Calculated properties

[r²SCAN with HSE06 band edges] Y3Si5 in contact with Si(100), with interfacial La (remark: this method failed its lab check): electron barrier = 0.19 eV, hole barrier = 0.93 eV
[r²SCAN+rVV10 with HSE06 band edges] P63/mmc Zr2InN(0001)/P2/c LuTaO4(010) contact (remark: this method failed a lab check: a barrier's change between two metals on one substrate): electron barrier = 1.07 eV, hole barrier = 4.64 eV
[r²SCAN+rVV10 with HSE06 band edges] P21/m MoTe2(001)/R3m GeTe(11-20) contact (remark: this method failed a lab check: a barrier's change between two metals on one substrate): electron barrier = 0.65 eV
[r²SCAN+rVV10 with HSE06 band edges] P63/mmc NiSb(10-11)/P4/nmm SrHCl(001) contact (remark: this method failed a lab check: a barrier's change between two metals on one substrate): electron barrier = 1.98 eV, hole barrier = 3.06 eV
[r²SCAN with HSE06 band edges] Sc3CoC4 in contact with AlGaN2(0001) (remark: this method failed its lab check): electron barrier = 0.01 eV, hole barrier = 4.17 eV
[r²SCAN with HSE06 band edges] PtSi on Si(110), with segregated La (remark: this method failed its lab check): electron barrier = 0.49 eV, hole barrier = 0.63 eV
[r²SCAN+rVV10 with HSE06 band edges] Pa-3 PdAs2(111)/P-421m AgYTe2(101) contact (remark: this method failed a lab check: a barrier's change between two metals on one substrate): electron barrier = 0.81 eV, hole barrier = 0.63 eV
[r²SCAN with hybrid band edges] 4H-SiC with a Ga0.6Ta0.4O1.9 overlayer (remark: a learned potential made the glass; this method failed a lab check: barrier for electrons): electron barrier = 0.299 eV
[r²SCAN+rVV10 with HSE06 band edges] Fm-3m VH2(111)/P3121 AlPO4(0001) contact (remark: this method failed a lab check: a barrier's change between two metals on one substrate): electron barrier = 2.71 eV, hole barrier = 5.13 eV
[r²SCAN+rVV10 with HSE06 band edges] Re(0001) deposited on Ta3N5(011): electron barrier = 0.40 eV
[r²SCAN+rVV10 with HSE06 band edges] P63/mcm Zr5Si3(10-10) on F-43m YNiSb(110) (remark: this method failed a lab check: a barrier's change between two metals on one substrate): electron barrier = 0.23 eV, hole barrier = 0.17 eV
[r²SCAN+rVV10 with HSE06 band edges] Fm-3m ThN(100)/P4/nmm SnO(001) contact (remark: this method failed a lab check: a barrier's change between two metals on one substrate): electron barrier = -0.34 eV, hole barrier = 0.58 eV
[r²SCAN with HSE06 band edges] ErAu2 on α-Ga2O3(0001) (remark: this method failed its lab check; 4f levels left out): electron barrier = -0.13 eV, hole barrier = 4.75 eV
[r²SCAN with HSE06 band edges] Hf2Ni in contact with SiGe(110) (remark: this method failed its lab check): electron barrier = 0.70 eV, hole barrier = 0.33 eV
[r²SCAN with HSE06 band edges] Co in contact with SiGe(110): electron barrier = 0.81 eV, hole barrier = 0.23 eV
[r²SCAN with HSE06 band edges] HfPt3 on AlGaN2(0001) (remark: this method failed its lab check): electron barrier = 1.58 eV, hole barrier = 2.60 eV